Calculated properties

LDA (VWN) run on ScHfRuCo [F-43m], Ir substituting for Co, 1 in 8 (remark: doubtful) finished: total magnetic moment per cell = 0.001 Bohr magnetons
DFT (PBEsol) run on Gd2O3 [Ia-3], Cd substituting for Gd (site 2 of 2), 1 in 16 finished: total magnetic moment per cell = 104 Bohr magnetons, largest local spin magnetic moment μ_spin = 6.835 Bohr magnetons
PBEsol+SOC run on half-Heusler PtTiGe, point defect Na_Ge, 1/8 substitution (remark: doubtful) finished: total magnetic moment per cell = 1.024 Bohr magnetons
DFT (PBEsol) run on Ba₆S₅Te [C2/m, no. 12], point defect Sb_Te, 1/4 substitution finished: total magnetic moment per cell = 1 Bohr magnetons, largest local spin magnetic moment μ_spin = 0.537 Bohr magnetons
DFT (PBEsol) run on Ta2VO6 [P42/mnm], Co substituting for V, 1 in 4 (remark: not the ground state; doubtful: the moment doesn't fit the electron count, so bands are partly filled on this k-mesh) finished: total magnetic moment per cell = 10.35 Bohr magnetons, largest local spin magnetic moment μ_spin = 2.048 Bohr magnetons
optB88-vdW run on hexagonal GaInO₃ [P6₃/mmc, no. 194], point defect Ir_Ga, 1/6 substitution (remark: doubtful: the moment doesn't fit the electron count, so bands are partly filled on this k-mesh) finished: total magnetic moment per cell = 1.501 Bohr magnetons, largest local spin magnetic moment μ_spin = 0.957 Bohr magnetons
vdW-DF2 run on K2Na3AuO4 [C2/m], neutral K vacancy, 30-atom cell finished: total magnetic moment per cell = 0.916 Bohr magnetons, largest local spin magnetic moment μ_spin = 0.087 Bohr magnetons
MN15-L run on AlB4N5 [I-4], neutral N vacancy (3-fold site), 30-atom cell finished: total magnetic moment per cell = 1 Bohr magnetons, largest local spin magnetic moment μ_spin = 0.219 Bohr magnetons
DFT (PBEsol) run on MgScTaO5 [Amm2], F substituting for O (site 2 of 6), 1 in 30 (remark: doubtful: the moment doesn't fit the electron count, so bands are partly filled on this k-mesh) finished: total magnetic moment per cell = 0.894 Bohr magnetons, largest local spin magnetic moment μ_spin = 0.131 Bohr magnetons
mTASK run on Sn₆SiO₈ [F-43m, no. 216], point defect Mn_Sn, x_Mn = 16.7% finished: total magnetic moment per cell = 5 Bohr magnetons, largest local spin magnetic moment μ_spin = 4.622 Bohr magnetons
DFT (r2SCAN) run on TaCaNO₂ [I4/mcm, no. 140], point defect Mo_Ta, 1/8 substitution finished: total magnetic moment per cell = 1 Bohr magnetons
AM05 run on Ga2O3 [Ia-3], neutral Ga vacancy (site 2 of 2), 40-atom cell finished: total magnetic moment per cell = 3 Bohr magnetons, largest local spin magnetic moment μ_spin = 0.241 Bohr magnetons
OFR2 run on cubic BaZrO3 [Pm-3m], Co substituting for Zr, 1 in 8 (remark: doubtful) finished: total magnetic moment per cell = 1 Bohr magnetons, largest local spin magnetic moment μ_spin = 0.698 Bohr magnetons
r²SCAN+rVV10 run on YKGeS₄ [P2₁, no. 4], point defect P_S (site 3 of 4), 1/16 substitution finished: total magnetic moment per cell = 1 Bohr magnetons, largest local spin magnetic moment μ_spin = 0.357 Bohr magnetons
PBEsol+D3(BJ) run on Al₃PAs₂ [C2, no. 5], point defect V_P×, 48 atoms per supercell (remark: doubtful: the moment doesn't fit the electron count, so bands are partly filled on this k-mesh) finished: total magnetic moment per cell = 0.751 Bohr magnetons, largest local spin magnetic moment μ_spin = 0.032 Bohr magnetons
DFT (PBEsol) run on magnesium cyanamide [R-3m, no. 166], point defect Ge_N, 1/32 substitution finished: total magnetic moment per cell = 1 Bohr magnetons, largest local spin magnetic moment μ_spin = 0.086 Bohr magnetons
TASK run on wolframite-type ScNbO4 [P2/c], Zn substituting for Sc, 1 in 8 finished: total magnetic moment per cell = 1.003 Bohr magnetons, largest local spin magnetic moment μ_spin = 0.090 Bohr magnetons
DFT (PBEsol) run on HfO2 [P42/nmc], Re substituting for Hf, 1 in 16 finished: total magnetic moment per cell = 1 Bohr magnetons, largest local spin magnetic moment μ_spin = 0.562 Bohr magnetons
HSE03 run on Ba2ZrRuO6 [Fm-3m], neutral O vacancy, 30-atom cell finished: total magnetic moment per cell = 6 Bohr magnetons, largest local spin magnetic moment μ_spin = 1.664 Bohr magnetons
DFT (r2SCAN) run on Al₄N₃P [Cmc2₁, no. 36], point defect O_N (site 1 of 2), 1/18 substitution finished: total magnetic moment per cell = 1 Bohr magnetons, largest local spin magnetic moment μ_spin = 0.089 Bohr magnetons
DFT (r2SCAN) run on AlGa₆P₃As₄ [Cm, no. 8], point defect V_P× (site 1 of 3), 42 atoms per supercell (remark: doubtful) finished: total magnetic moment per cell = 0.333 Bohr magnetons, largest local spin magnetic moment μ_spin = 0.046 Bohr magnetons
DD-r²SCANH run on cesium diuranate [C2/m, no. 12], point defect V_O× (4-fold site), 33 atoms per supercell finished: total magnetic moment per cell = 2 Bohr magnetons, largest local spin magnetic moment μ_spin = 1.106 Bohr magnetons
DFT (LDA) run on B₅N₃P₂ [Imm2, no. 44], point defect V_B× (next to 3 N), 70 atoms per supercell finished: total magnetic moment per cell = 1 Bohr magnetons, largest local spin magnetic moment μ_spin = 0.502 Bohr magnetons
r²SCAN+rVV10 run on Pt₈Mn [I4/mmm, no. 139], point defect Mn_Pt× (next to 2 Mn and 10 Pt), 27 atoms per supercell (remark: doubtful) finished: total magnetic moment per cell = 19.64 Bohr magnetons